Simulation summary

Calculations on a C atom (in CH3Al; bonded to 3 H and Al) of reacted AlHMe2 (split into CH3Al (on Ir), H (on Ir) and CH3 (on Ir)) on bare Ir(111) (coverage 0.98 per nm²) with RPBE ΔSCF on r2SCAN+rVV10 geometries (remark: its lab check passed, but had no case like this; other products may be lower) yield a C 1s core-electron binding energy (CEBE) from EF on a scale anchored to one measured line of 283.34 eV.
Calculations on monoclinic (P21/c) ZrO2 with Y on 6.25% and Si on 3.12% of cation sites and compensating vacancies on 1.56% of O sites (stress-free, one quasi-random Zr29Y2SiO63 cell) with DFT-PBEsol (remark: not checked against measurements) yield a shortest edge length of the pseudo-cubic unit cell of 5.151 Å, an intermediate pseudocubic lattice parameter of 5.198 Å and a pseudocubic long-axis length of 5.334 Å.
Calculations on AlN (wurtzite), Ga content 8.33% and Lu content 8.33% of cation sites (stress-free, one quasi-random Al40Ga4Lu4N48 cell) with DFT-HSE06 yield a longitudinal acoustic velocity along c (open circuit) of 9.16 km/s.
Calculations on the gas-phase ion-pair formation e⁻ + nBuOH → CH2CH2OH⁺ (rearranged) + C2H5⁻ + e⁻ (parent molecule: 1-butanol) with PBE0-D3(BJ)//ωB97X-D3(BJ) (remark: not checked against measurements) yield an Eth (thermochemical, 0 K) of 10.38 eV.
Calculations on a single In adatom on Cu(111) with DFT-PBEsol (remark: the same calculation in r2SCAN+rVV10 missed its lab check on metal adatoms) yield an adatom adsorption energy, E_ads = E(slab+atom) − E(slab) − E(atom) of -2.911 eV.
Calculations on S segregated at the Σ5 (310)[001] symmetric tilt grain boundary in fcc Rh (one solute atom per 0.91 nm²) with DFT-r2SCAN (remark: this method missed its lab check) yield a minimum segregation energy over all sites, relative to a substitutional site in bulk Rh (negative if bound) of -1.84 eV.
With binary-encounter-Bethe (BEB) theory on Hartree-Fock orbitals with an ωB97M-V threshold, we obtain for gaseous Ni(NMe2)2 (name: bis(dimethylamido)nickel) (remark: not checked against measurements; its ionization threshold is unsure; Hartree-Fock's electronic state may differ from DFT's; a ground state's spin is unsure) a Maxwellian electron-impact ionization rate coefficient at Te = 2 eV of 7.6e-16 m³/s, a Maxwellian electron-impact ionization rate coefficient at Te = 3 eV of 4.6e-15 m³/s, a Maxwellian electron-impact ionization rate coefficient at Te = 5 eV of 2.5e-14 m³/s and a Maxwellian electron-impact ionization rate coefficient at Te = 10 eV of 1.2e-13 m³/s.
With ωB97M-V//ωB97X-D3(BJ), we obtain for the gas-phase ion-pair formation e⁻ + AlMe2Ph → AlMePh⁺ + CH3⁻ + e⁻ (remark: not checked against measurements) an Eth (thermochemical, 0 K) of 9.57 eV.
With ωB97M-V//r2SCAN+rVV10, we obtain for the reaction O-H* + SiH3(NSi2H6) → O-SiH2(NSi2H6)* + H2 on amorphous SiO2 with 4.1 OH/nm² (1.45 nm² cell) (remark: not checked against measurements; one patch of a glass that a learned potential made; the slab has a lower form) an adsorbed-product state energy with respect to the isolated reactants of -1.43 eV, a ΔE_rxn (separated reactants → separated products) of -1.37 eV and an E_des of the gaseous product of 0.06 eV.
With r2SCAN+rVV10//rev-vdW-DF2, we obtain for CO2 adsorbed on Ru(0001) already carrying 9.8 CO adsorbates per square nanometre (1.02 nm² cell) (remark: the same calculation in rev-vdW-DF2 missed its lab check on clean surfaces) a chemisorption or physisorption energy (negative if bound) of -0.65 eV.
With scalar-relativistic r2SCAN, we obtain for an isolated Tc⁰–Pb⁰ atom pair (lowest electronic state found, relative to the separate atoms) (remark: not checked against measurements) a pair potential V(r) at r = 0.9 Å of 466.1 eV and a pair potential V(r) at r = 1 Å of 294.9 eV.
Calculations on the gas-phase reaction Ta(CH3)3Cl2 → Ta(CH3)2Cl2 + CH3 with a collision-limit estimate on ωB97M-V//PBE0-D3(BJ) with Lindemann falloff (remark: not checked against measurements) yield an upper-limit log10 k (k in s⁻¹) at 300 °C with 100 Pa of N2 as bath gas of -3.2.
With transition-state theory on r2SCAN-D4//PBE0-D3(BJ), we obtain for the gas-phase reaction NbH(NMe2)4 → Nb(NMe2)3 + HNMe2 (remark: not checked against measurements; the saddle lies below the separated products; the products need a change of spin) a decadic logarithm of k∞ in s⁻¹ at a temperature of 200 °C of -3.8, a decadic logarithm of k∞ in s⁻¹ at a temperature of 300 °C of -0.9 and a decadic logarithm of k∞ in s⁻¹ at a temperature of 400 °C of 1.2.
With DFT-HSE06, we obtain for tetragonal Ba5Pb3 [I4/mcm, No. 140] (r2SCAN structure) (remark: the structure isn't fully relaxed; its Fermi surface is small, so slight doping could change this greatly) a vF (Fermi-surface average) of 3.29 ×10⁵ m/s.
With optB88-vdW//rev-vdW-DF2, we obtain for the reaction Cu(hfac)2* → Cu(CF3C(O)CC(CF3)O)(hfac)* + H* on Al-terminated θ-CuAl2(001) precovered with 21.9 Cu per nm² (1.83 nm² cell, hfac: hexafluoroacetylacetonate) (remark: the same calculation in rev-vdW-DF2 missed its lab check on clean surfaces' barriers; the surface itself rearranges; counts from the reactant's rearranged layer; the layer is metastable; it binds differently on the clean surface) an ETS(covered) − ETS(clean), both relative to the gas phase of 2.46 eV.
Calculations on the aqueous equilibrium [Pb(H2PO4)(H2O)4]⁺ ⇌ [Pb(HPO4)(H2O)3] + H2O + H⁺ (ligand, in any protonation state: phosphate) with ωB97M-V/SMD//B3LYP-D4 with 12 explicit outer waters plus a DLPNO-CCSD(T) correction found without them (remark: the same calculation in ωB97M-V/SMD missed its lab check; the method's mean absolute error on like measurements is 1.9 log units) yield a negative base-10 logarithm of the acid dissociation constant at 25 °C of 3.7.
With DFT-PBEsol, we obtain for O-deficient, Sc-doped monoclinic ZrO2 (P21/c), 12.5% of cation sites holding Sc and 3.12% of O sites empty for charge neutrality (stress-free, one quasi-random Zr28Sc4O62 cell) a mean strain-clamped static permittivity, electronic plus ionic of 19.9, a lowest principal low-frequency permittivity at constant strain, electronic plus ionic of 17.0, a middle eigenvalue of the static dielectric tensor at fixed strain of 20.8 and a maximum principal static dielectric constant, strain-clamped of 21.9.
With DFT-r2SCAN, we obtain for an O atom (bonded to 1 In, 1 Ga and 2 Zn; 3.38 Å from the defect) at an O vacancy holding two H (charge 0; as two H on metals; the missing O was bonded to 2 In, 1 Ga and 1 Zn; nearest metals Ga at 1.7 Å, Zn at 2.1 Å, In at 2.5 Å, In at 2.8 Å and Ga at 2.9 Å) in low-density amorphous structure of InGaZnO4 at 5.53 grams per cubic centimetre (remark: not checked against measurements; a learned potential made the glass; with the core hole its sign may differ) an initial-state contribution to the O 1s binding energy shift from the average over O atoms in the defect-free film of -0.10 eV and an initial-state O 1s core-level binding energy shift relative to the same atom in the defect-free structure of -0.29 eV.
With rev-vdW-DF2, we obtain for the reaction CHNH2* → CHNH* + H* on Mo(111) (remark: this method missed its lab check) an Ea from the adsorbed reactant of 0.74 eV.
Calculations on gaseous RhCp(C2H4)(CO) (name: carbonyl(cyclopentadienyl)(ethylene)rhodium) with ωB97M-V//ωB97X-D3(BJ) yield a weight of C-centered 2p orbitals in the relaxed anion's excess-electron orbital of 40 %, a weight of Rh-centered 4d orbitals in the relaxed anion's excess-electron orbital of 38 %, a weight of C-centered 2s orbitals in the relaxed anion's excess-electron orbital of 8 %, a weight of O-centered 2p orbitals in the relaxed anion's excess-electron orbital of 8 %, an added-electron orbital character not attributable to occupied free-atom shells (geometry-optimized anion) of 4 % and an RMS radius of the excess-electron orbital in the relaxed anion of 2.2 Å.
Calculations on HCl on hydroxylated β-Ga2O3(010) with 5.8 μ1-OH and 5.8 bridging OH per nm² (coverage 0.73 per nm², intact) with r2SCAN+rVV10 (remark: not checked against measurements; at best metastable, as a reacted form is lower in r2SCAN+rVV10) yield an E_slab+ads − E_slab − E_ads,free of -0.54 eV.
Calculations on N on Se's site in GeAsSe [Pnna] with DD-RSH-CAM (remark: this method missed its lab check) yield a (+/0) defect level above the top of the valence band of 0.52 eV, a (+/0) defect level below the bottom of the conduction band of 1.96 eV, a (0/-) defect level above the top of the valence band of 1.00 eV and a (0/-) defect level below the bottom of the conduction band of 1.48 eV.
With DFT-r2SCAN, we obtain for a Zn atom (bonded to 4 O; 4.00 Å from the defect) (the higher in coupling of 2 such) at an O vacancy holding one H (charge -1; as H on metal; the missing O was bonded to 1 Ga and 3 Zn; nearest metals Zn at 1.4 Å, Zn at 1.9 Å, Zn at 2.0 Å, Ga at 2.3 Å and Zn at 3.3 Å) in amorphous Ga-Zn-O with Ga:Zn = 1:5 (remark: such values missed their lab check; a learned potential made the glass; it may ionize in a larger cell; metals trap two of the electrons, and in HSE06 such forms are almost never as stable as charge +1) a ⁶⁷Zn quadrupole coupling constant (C_Q) of 27.0 MHz and a ηQ of 0.44.
Calculations on gaseous RhH(OAc)2⁻ (doublet, anion of: bis(acetato)hydridorhodium) with ωB97X-D3(BJ) yield a largest ∠O–Rh–O of 172 deg.